{"compound": "Co", "space_group": "P63/mmc", "system": "cleavage through a sheet of Ir on Co sites in the (0001) plane, 4.78 Ir per nm² or 1 per 4 primitive cells of the plane, neutral cell, cut between atomic planes 1.98 Å apart", "method": "r2SCAN+rVV10 on rescaled PBEsol geometries", "remark": "not checked against measurements", "change in unrelaxed cleavage energy per Ir atom with respect to the pristine crystal [eV]": -0.18, "rigid-block cohesive strength estimated at the separation of maximum traction in PBEsol [GPa]": 35.7, "relative shift of the maximum traction from the pure-crystal value, estimated at the opening of maximum traction in PBEsol [%]": -3.2}